As measured, bulk PdSi (B31, Pnma) has a band gap of 0 eV (a metal, no gap). Within DFT-PBEsol, orthorhombic PdSi(001) (slab thickness = 12.2 Å) is found to have a computed band gap of 0.0 eV.
WVS4 (space group P-6m2) was studied in PBE+D3(BJ), where its lattice constant a equals 3.147 Å and its lattice constant c equals 11.85 Å.
Tellurium-site antimony (next to 1 Cd and 3 Mg) in CdMgTe2 (space group P3m1) (substitution level 1/18) was studied in r2SCAN0, where its computed widest gap near the Fermi level equals 1.618 eV, its computed gap between filled and empty levels equals 1.226 eV and its largest spin moment on one atom equals 0.290 μB.
Within DFT-HSE06, hexagonal-diamond Ge(10-10) (space group P6_3/mmc) (13.9 Å layer with hydrogen surface passivation) is found to have a computed band gap of 1.2 eV.
Selenium-site antimony in CdSeO3 (space group Pnma) (Sb doping level: 25%) was studied in HSE06@PBE, where its computed widest gap near the Fermi level equals 2.398 eV, its computed gap between filled and empty levels equals 1.048 eV, its net spin moment of the cell equals 1 μB and its largest spin moment on one atom equals 0.207 μB.
m-ZrO2(001) (slab thickness = 10.6 Å) was studied in HSE06@PBE, where its ionization potential equals 8.4 eV.
Neutral gallium on the arsenic site in Ga4P2SbAs (space group I-4) (supercell size: 40 atoms, reference: pure elements) was studied in PET-MAD-S 1.6 (machine-learned potential), where its formation energy equals 1.9 eV.
Al4P2AsSb(11-20) (space group R3m) (slab thickness = 10.1 Å) was studied in DFT-r2SCAN, where its ionization potential equals 5.2 eV.